{"formula": "In₂GaAlS₆", "sg": "P6̄m2, no. 187", "case": "at 4 GPa", "xc": "PET-OMAD-S (machine-learned potential)", "mean atomic volume [Å3/atom]": 20}
{"formula": "TiTaVSi₆", "sg": "P2, no. 3", "xc": "MACE-MPA-0 (machine-learned potential)", "mean atomic volume [Å3/atom]": 14}
{"formula": "BiFeS₃", "sg": "R3m, no. 160", "xc": "PBEsol", "mean atomic volume [Å3/atom]": 20}
{"formula": "Hf₂Zr₂WC₅", "sg": "R3̄m, no. 166", "case": "+1% biaxial strain in the (0001) plane", "xc": "PBEsol", "mean atomic volume [Å3/atom]": 12}